compound; symmetry; case; method; net magnetization [μB/atom]
AuCoFe2; No. 123; biaxially strained by -1.5% in the (110) plane; PBE; 1.8